Compound & Case & Method & Remark & Result \\
\hline
hydroxylated α-cristobalite SiO$_{2}$(101) (single silanols, 4.9 OH/nm²) & band of the torsion of OH bonded to Hf (the higher in wavenumber of 2 such; one mode per cell) at the reacting site after the step O-Hf(C5H5)(NMe2)(OH)* + H2O → O-Hf(C5H5)(OH)2* + HNMe2 (earlier: HfCp(NMe2)3 binds at O-H and loses NMe2 as HNMe2, then H2O replaces the grafted group's NMe2 with OH, releasing HNMe2), 1.6 nm² cell & rev-vdW-DF2 & such values missed their lab check in r2SCAN+rVV10; the product may have lower forms; less sure, as it couples to atoms that were held & harmonic frequency 522 cm^-1 \\
monoclinic hafnium(IV) oxide & defect pair of sulfur at the oxygen position and niobium at the hafnium position (S$_{\mathrm{O}}$–Nb$_{\mathrm{Hf}}$), charge 0, spin 1/2, on the O site with 3 Hf at a mean 2.08 Å, about C1 symmetry, nucleus: O with 2 Hf at 2.07 to 2.08 Å and 1 Nb at 2.09 Å, 2.09 Å from the atom with the most spin & HSE & the sign means little, as η is near 1 & ¹⁷O quadrupolar coupling constant C$_{Q}$ 2.36 MHz; EFG asymmetry parameter η 0.96 \\